Computed values

Pb<sub>2</sub>LaTaO<sub>6</sub> (Pmm2), at a pressure of 1.5 GPa | PBE | atomic volume 17.6 Å^3/atom